DFT results

layered hexagonal Al0.75Sc0.25N alloyed with B (8.33% of the cation sublattice), flat layers imposed, clamped to the wurtzite phase's (0001) plane at -1% biaxial strain, one quasi-random Al32Sc12B4N48 cell by DFT (LDA) (remark: the same calculation in HSE06 missed its lab check) → calculated band-gap energy (counting any defect levels) 1.7 eV
B1 MgO with 2 substitutional Be on the Mg sublattice per 16-formula-unit supercell, one quasi-random cell, (111) film at 0% biaxial strain, space group Cm by HSE06 on r2SCAN+rVV10 geometries (remark: not checked against measurements) → calculated band-gap energy 6.4 eV
Y-substituted wurtzite Al0.75Sc0.25N (16.7% cation-site substitution), (0001) film at 0% biaxial strain, one quasi-random Al28Sc12Y8N48 cell, uniform polarization reversal through the layered hexagonal structure by HSE06 on r2SCAN+rVV10 geometries → calculated band-gap energy (at the transition state) 2.4 eV
rutile-phase TiO2 containing 2 Bi in place of Ti and 1 vacant O site per 16 formula units, lowest arrangement found, stress-free, space group Cm by HSE06 on r2SCAN+rVV10 geometries (remark: not checked against measurements; the rutile cell can't hold a distortion that may lower it) → calculated band-gap energy 3.0 eV
polar orthorhombic (Pca21) HfO2 with Mg on 3.12% of the cation sites and compensating vacancies on 1.56% of the O sites, clamped to the polar phase's (111) plane at +1% biaxial strain, in its own lowest orientation, one quasi-random Hf31MgO63 cell by r2SCAN+rVV10 (remark: not checked against measurements) → calculated band-gap energy (counting any defect levels) 4.2 eV
Hf0.25Zr0.75O2:Ca (3.12 cat%) in the monoclinic P21/c phase with compensating V_O on 1.56% of sites, stress-free, one quasi-random Zr24Hf7CaO63 cell by hybrid DFT (HSE06) (remark: not checked against measurements) → calculated band-gap energy (counting any defect levels) 5.3 eV
wurtzite GaN with Sc on 50% of the cation sites, stress-free, one quasi-random Ga24Sc24N48 cell by HSE06 on r2SCAN+rVV10 geometries (remark: this method missed its lab check) → calculated band-gap energy (counting any defect levels) 3.9 eV
Al,Ti-codoped t-HfO2 (P42/nmc) with 12.5% Al and 6.25% Ti on the cation sublattice and 3.12% of O sites vacant for charge compensation, stress-free, one quasi-random Hf26Al4Ti2O62 cell by HSE06 on r2SCAN+rVV10 geometries (remark: not checked against measurements; the tetragonal cell is distorted, and is tetragonal only on average) → calculated band-gap energy (counting any defect levels) 4.7 eV
orthorhombic antipolar Hf0.5Zr0.5O2 (space group No. 61, Pbca) containing ytterbium on 6.25% of its cation sites and charge-balancing oxygen vacancies on 1.56% of its O sites, stress-free, one quasi-random Hf15Zr15Yb2O63 cell by DFT (r2SCAN) (remark: not checked against measurements; 4f levels left out) → calculated band-gap energy (counting any defect levels) 4.0 eV
AlN (wurtzite), Mg content 16.7% and Zr content 16.7% of cation sites, (0001) film at +3% biaxial strain, one quasi-random Al32Mg8Zr8N48 cell by DFT (r2SCAN) (remark: the same calculation in HSE06 missed its lab check) → calculated band-gap energy (counting any defect levels) 2.1 eV
w-CuI with a 180° domain wall on (11-20), the armchair inversion boundary by HSE06 on r2SCAN+rVV10 geometries (remark: not checked against measurements; small changes of the gap are unreliable) → calculated band-gap energy (of a single domain, on the supercell's k-mesh) 2.6 eV, calculated band-gap energy (with the walls, on the supercell's k-mesh) 2.6 eV, E_VBM − E_VBM(single domain) -0.04 eV, conduction band edge relative to a single domain's -0.10 eV
wurtzite-type Zn0.67Mg0.33O containing Ge at 2.08% of cation sites and charge-balancing cation vacancies at 2.08% of cation sites, stress-free, one quasi-random Zn30Mg16GeO48 cell, lowest unconstrained path found for polarization reversal in 48 formula units by HSE06 on r2SCAN+rVV10 geometries → calculated band-gap energy (at the transition state) 3.1 eV
wurtzite AlN in which Ca replaces 4.17% of the cations and O replaces 4.17% of the anions, stress-free, one quasi-random Al46Ca2N46O2 cell by hybrid DFT (HSE06) (remark: this method missed its lab check) → calculated band-gap energy (counting any defect levels) 5.1 eV
wurtzite AlN with Zn on 25% of the cation sites and Ti on 25% of the cation sites, stress-free, one quasi-random Al24Zn12Ti12N48 cell by hybrid DFT (HSE06) (remark: this method missed its lab check) → calculated band-gap energy (counting any defect levels) 2.4 eV
antipolar orthorhombic (Pbca) ZrO2 with Y on 6.25% of the cation sites, Gd on 6.25% of the cation sites and compensating vacancies on 3.12% of the O sites, stress-free, one quasi-random Zr28Y2Gd2O62 cell by r2SCAN+rVV10 (remark: not checked against measurements; 4f levels left out) → calculated band-gap energy (counting any defect levels) 4.1 eV
rutile-phase TiO2 containing 2 Al in place of Ti and 1 vacant O site per 16 formula units, lowest arrangement found, (100) film at -1% biaxial strain, space group Cm by DD-PBE0 on r2SCAN+rVV10 geometries (remark: not checked against measurements; the rutile cell can't hold a distortion that may lower it) → calculated band-gap energy 3.3 eV